Q: What does MACE-MPA-0+D3(BJ) (machine-learned potential) give for delafossite silver indium oxide (space group R-3m, No. 166)?
A: The elastic constant C44 is 13.91 GPa.

Q: What does EAM (force field) give for tetragonal FePt2Pd (space group P4/mmm, No. 123) (remark: not the ground state)?
A: The elastic constant C44 is 100.4 GPa, the Poisson's ratio (Hill average) is 0.370, the longitudinal speed of sound in a polycrystal is 4.657 km/s, the transverse speed of sound in a polycrystal is 2.114 km/s and the elastic Debye temperature is 295.3 K.